Simulation summary

Formula; Space group; Case; observed; Method; Remark; Result
AgAl6; R-3m, no. 166; neutral silver antisite on the aluminum site (site 1 of 3), cell size N_atoms = 28; -; r²SCAN; -; "average outward relaxation of the first-neighbor shell around the defect 0.011 Å; displacement d_max of the most displaced host atom 0.025 Å"
Sc5Pd4Au; P4/mmm; neutral Pd vacancy (site 1 of 2), 40-atom cell; -; r²SCAN; -; "average outward relaxation of the first-neighbor shell around the defect -0.039 Å; displacement d_max of the most displaced host atom 0.223 Å"
SrIrGaO6; P312, no. 149; substitutional zinc on the gallium site, 1 out of 6; -; PBEsol; -; energy of substitution 2.35 eV
BiSb5Se2Te7; P3m1; S substituting for Se (3-fold site), 1 in 6; -; r2SCAN+D3(BJ); -; energy of substitution 0.04 eV
Ni4CuAl5; P4/mmm, no. 123; -; -; PBEsol; -; "near-Fermi-level density of states (DOS, window half-width ≈ 0.2 eV) 0.372 states/eV per atom; G_VRH 72.25 GPa; E_VRH 189.2 GPa; elastic tensor component C11 207.3 GPa; elastic tensor component C12 143.1 GPa; elastic tensor component C13 144.2 GPa"
LaY2IrO7; Cmcm, no. 63; -; -; HSE06; doubtful: it includes the strain energy of another functional's geometry; ΔH_f -2.77 eV atom⁻¹
Ir10NiPd; I4/mmm, no. 139; -; -; r²SCAN; -; "near-Fermi-level density of states (DOS, window half-width ≈ 0.4 eV) 1.055 states/eV per atom; formation energy referenced to the P4/mmm phases of Ir5Ni and Ir5Pd 13.48 meV per atom"
CsHgBiF6; P312, no. 149; -; -; r²SCAN; -; V/N 23.2 Å³/atom
HfCoGe; P-62c, no. 190; substitutional iridium on the cobalt site (next to 6 Ge and 3 Hf), 1 out of 12; -; LDA; -; near-Fermi-level density of states (DOS, window half-width ≈ 0.4 eV) 0.449 states/eV per atom
NbCo2; P63/mmc; -; NbCo2 (Fd-3m): formation enthalpy = -13.7 kcal/mol (298 K); PET-OMat-S (machine-learned potential); -; ΔH_f -0.15 eV atom⁻¹
LiCuZnHfS4; P222, no. 16; -; -; PBEsol; -; total (electronic + ionic) dielectric constant 9.5
CdGa4Sb4Te; Cm, no. 8; -; -; PBEsol; -; V/N 29.7 Å³/atom